Computed values

Within HSE06 + a hydrogenic model with r2SCAN's band mass, a Hf-on-Pb substitution (Hf<sub>Pb</sub>) in rock-salt lead(II) selenide (Fm-3m, #225) (remark: spin-orbit coupling matters here, and is left out; less sure for a partly filled d or f shell; this method missed its lab check) is found to have an E(2+/+) - E<sub>VBM</sub> of 0.72 eV, an E<sub>CBM</sub> - E(2+/+) of 0.00 eV, an E(+/0) - E<sub>VBM</sub> of 0.72 eV and an E<sub>CBM</sub> - E(+/0) of 0.00 eV.

A Cl–C defect pair (Cl<sub>O</sub>–C<sub>O</sub>) in monoclinic zirconium oxide (global-minimum configuration found for each charge state) was studied in r2SCAN (remark: its two charges lie on unlike sites or axes; not checked against measurements), where its E(3+/-) - E<sub>VBM</sub> equals 2.12 eV, its pressure coefficient of ε(+3/-1) − E<sub>V</sub> equals 27 meV/GPa and its d(E<sub>C</sub> − E<sub>T</sub>)/dp, +3/-1 level equals -26 meV/GPa.

an interstitial W atom located within the sheet of suspended monolayer WSi<sub>2</sub>N<sub>4</sub> was studied in r2SCAN+rVV10+SOC (remark: such values missed their lab check), where its E(2+/+) - E<sub>VBM</sub> equals -0.57 eV, its E<sub>CBM</sub> - E(2+/+) equals 2.80 eV, its ε(+2/+1) vs. vacuum equals -5.79 eV, its E(-/2-) - E<sub>VBM</sub> equals 2.70 eV, its E<sub>CBM</sub> - E(-/2-) equals -0.47 eV and its ε(-1/-2) vs. vacuum equals -2.52 eV.

Within HSE06 on r2SCAN geometries, an extra Au atom in fluorosilicate glass (SiOF) with 7% F (mean over cells' lowest sites) (remark: not checked against measurements; the glass is a bond-switching model; inside a band) is found to have an E(2+/+) - E<sub>VBM</sub> of -0.20 eV.

Within HISS, Re on Mg's site in MgO (Fm-3m) (net spin 1 μB at charge 0 and 0 μB at charge -1) (remark: this method missed its lab check) is found to have an E(0/-) - E<sub>VBM</sub> of 6.32 eV and an E<sub>CBM</sub> - E(0/-) of 1.49 eV.

Within r2SCAN with HSE06 band edges, a Pt-on-Mg substitution (Pt<sub>Mg</sub>) in ordered Mg<sub>0.125</sub>Zn<sub>0.875</sub>Se (F-43m, #216) (chemically ordered alloy) (remark: spin-orbit coupling matters here, and is left out; less sure for a partly filled d or f shell; a charge may not be stable; the host's gap may be too narrow) is found to have an E(2+/+) - E<sub>VBM</sub> of 0.08 eV, an E<sub>CBM</sub> - E(2+/+) of 2.42 eV, an E(-/2-) - E<sub>VBM</sub> of 2.31 eV and an E<sub>CBM</sub> - E(-/2-) of 0.19 eV.

A Ba-on-Cd substitution (Ba<sub>Cd</sub>) in zinc-blende cadmium(II) sulfide (F-43m, #216) was studied in r2SCAN with HSE06 band edges + a polaron self-interaction correction (remark: may be too deep; a charge may not be stable), where its E(+/0) - E<sub>VBM</sub> equals 0.11 eV and its E<sub>CBM</sub> - E(+/0) equals 2.00 eV.

Within HSE06, Ca-for-W substitution in a freestanding 2H-phase WS<sub>2</sub> monolayer (remark: depends on the cell's size; a charge is only barely stable; such values missed their lab check) is found to have an E(+/0) - E<sub>VBM</sub> of 0.04 eV, an E<sub>CBM</sub> - E(+/0) of 2.32 eV and an ε(+1/0) vs. vacuum of -6.07 eV.

A W–Si defect pair (W<sub>Hf</sub>–Si<sub>Hf</sub>) in monoclinic hafnium dioxide (P2<sub>1</sub>/c, #14) (spin state with total moment 1 μB for defect charge +1 and 2 μB for defect charge 0, metastable form of the defect at charge +1) was studied in HSE06, where its E(+/0) - E<sub>VBM</sub> equals 3.35 eV and its E<sub>CBM</sub> - E(+/0) equals 2.37 eV.

Within DD-PBE0 on r2SCAN geometries, an additional Pt atom in F-doped silica glass (SiOF) with 7% F (most stable site in each amorphous cell, cell-averaged) (remark: not checked against measurements; the glass is a bond-switching model) is found to have an E(2+/+) - E<sub>VBM</sub> of 3.53 eV, an E(+/0) - E<sub>VBM</sub> of 5.73 eV and an E(0/-) - E<sub>VBM</sub> of 7.94 eV.

Within DD-RSH-CAM, I on S's site in 3R-MoS2 (R3m) (on the 3a site with 3 Mo neighbours at a mean 2.40 Å) (remark: this method missed its lab check) is found to have an E(+/0) - E<sub>VBM</sub> of 0.91 eV, an E<sub>CBM</sub> - E(+/0) of 0.42 eV, an E(0/-) - E<sub>VBM</sub> of 1.19 eV and an E<sub>CBM</sub> - E(0/-) of 0.13 eV.

A H–Zn defect pair (H<sub>i</sub>–Zn<sub>Ga</sub>) in beta-gallia (C2/m, #12) (at the Ga site with 4 O neighbors (average distance 1.84 Å), spin moment 1 μB in the +1 charge state and 0 μB in the 0 charge state) was studied in DD-r2SCAN, where its E(+/0) - E<sub>VBM</sub> equals 1.41 eV and its E<sub>CBM</sub> - E(+/0) equals 4.13 eV.

Mo on Al's site in InAl3As4 (P-43m) (an ordered alloy) was studied in DD-RSH-CAM (remark: less sure for a partly filled d or f shell), where its E(+/0) - E<sub>VBM</sub> equals 0.89 eV.

A Se-on-O substitution (Se<sub>O</sub>) in cubic indium sesquioxide (net spin moment: 0 μB for charge +6, 1 μB for charge +5) was studied in HSE06 (remark: it has rearranged away from the named sites; one charge is never the lowest (negative U); an unsure charge correction), where its E(6+/5+) - E<sub>VBM</sub> equals 1.05 eV and its E<sub>CBM</sub> - E(6+/5+) equals 1.56 eV.

A Si–C defect pair (Si<sub>Al</sub>–C<sub>O</sub>) in α-aluminium oxide (global-minimum configuration found for each charge state) was studied in r2SCAN (remark: not checked against measurements), where its E(+/0) - E<sub>VBM</sub> equals 2.34 eV, its pressure coefficient of ε(+1/0) − E<sub>V</sub> equals 1 meV/GPa and its d(E<sub>C</sub> − E<sub>T</sub>)/dp, +1/0 level equals 48 meV/GPa.

Within r2SCAN with HSE06 band edges, an Ir-on-B substitution (Ir<sub>B</sub>) in boron nitride (BN) (F-43m, #216) (remark: spin-orbit coupling matters here, and is left out; less sure for a partly filled d or f shell; a charge may not be stable; the host's gap may be too narrow) is found to have an E(-/2-) - E<sub>VBM</sub> of 5.65 eV and an E<sub>CBM</sub> - E(-/2-) of 0.14 eV.

Within HSE06, a vacancy–S defect pair (v<sub>Si</sub>–S<sub>C</sub>) in 4H-silicon carbide (P6<sub>3</sub>mc, #186) (C_h–Si_k site pair, total magnetization 2 μ_B (q = 0) and 1 μ_B (q = -1)) (remark: the spin is unsure) is found to have an E(0/-) - E<sub>VBM</sub> of 1.83 eV and an E<sub>CBM</sub> - E(0/-) of 1.31 eV.

Within G₀W₀@r2SCAN + r2SCAN relaxation energies, a Ce-on-Hf substitution (Ce<sub>Hf</sub>) in ordered Hf<sub>0.5</sub>Zr<sub>0.5</sub>O<sub>2</sub> (P-1, #2) (chemically ordered alloy) (remark: less sure for a partly filled d or f shell; the host's gap may be too narrow; not converged with the cell's size; not checked against measurements) is found to have an E(0/-) - E<sub>VBM</sub> of 3.62 eV.

A vacancy–O defect pair (v<sub>N</sub>–O<sub>N</sub>) in beta-silicon nitride (P6<sub>3</sub>/m, #176) (3-fold Si-coordinated N site (mean distance 1.73 Å) and 3-fold Si-coordinated N site (mean distance 1.74 Å), total magnetic moment 0 μB for q = +2 and 1 μB for q = +1, metastable configuration for q = +2) was studied in HSE06 (remark: one charge is never the lowest (negative U); the pair isn't bound at some charges), where its E(2+/+) - E<sub>VBM</sub> equals 1.77 eV and its E<sub>CBM</sub> - E(2+/+) equals 3.99 eV.

Within DD-r2SCAN, a vacancy–Ga defect pair (v<sub>In</sub>–Ga<sub>Zn</sub>) in IGZO (InGaZnO<sub>4</sub>) (P2/m, #10) (cation-ordered structure, In site coordinated by 6 O, average distance 2.19 Å, total magnetic moment 1 μB for q = -1 and 0 μB for q = -2) is found to have an E(-/2-) - E<sub>VBM</sub> of 1.96 eV and an E<sub>CBM</sub> - E(-/2-) of 2.12 eV.

Within G₀W₀@r2SCAN + r2SCAN relaxation energies, Se on O's site in rhombohedral YOF (R-3m) (remark: the host's gap may be too narrow; not converged with the cell's size; not checked against measurements) is found to have an E(2+/0) - E<sub>VBM</sub> of 2.38 eV.

Within G₀W₀@r2SCAN + r2SCAN relaxation energies, a N-on-O substitution (N<sub>O</sub>) in rhombohedral barium titanium oxide (remark: the host's gap is unsure; not converged with the cell's size; not checked against measurements) is found to have an E(4+/3+) - E<sub>VBM</sub> of 0.90 eV.

A H–Mn defect pair (H<sub>i</sub>–Mn<sub>Ga</sub>) in wurtzite gallium(III) nitride (net spin moment: 4 μB for charge +1, 5 μB for charge 0) was studied in HISS (remark: this method missed its lab check), where its E(+/0) - E<sub>VBM</sub> equals 1.15 eV and its E<sub>CBM</sub> - E(+/0) equals 2.91 eV.

Within HSE06, interstitial oxygen in amorphous indium zinc oxide (In:Zn = 1:1) (site whose q = 0 relaxed structure is a peroxide, cation distances 1.96 Å (Zn) and 2.09 Å (Zn) for one O, 2.06 Å (Zn) and 2.13 Å (In) for the other) (remark: a learned potential made the glass; not checked against measurements, and a related check on crystals missed; one site in one model) is found to have an E(0/2-) - E<sub>VBM</sub> of 1.38 eV.